compound, symmetry, system, method, remark, result
Ga5Al3Se7S, P3m1, +4.5% shear strain between [11-20] and [0001], r2SCAN+D3(BJ), -, mean distance to the nearest neighbour 2.433 Å; shortest distance from Ga to its first shell of neighbours 2.373 Å; longest distance from Ga to its first shell of neighbours 2.481 Å
Sc2S2Te, I4/mmm, -, PBEsol, doubtful: the gap is so narrow that the bands may be inverted, hole mass (harmonic mean over directions) 0.340 m_e
VCu, P4/mmm, -, LDA, -, formation energy 0.11 eV per atom
CdPbSeTe, "P4/nmm, tetragonal", at p = 2 GPa, PBEsol, doubtful, reflectance at 589 nm 59.30 %; refractive index at 589 nm 5.193; extinction coefficient at 589 nm 3.562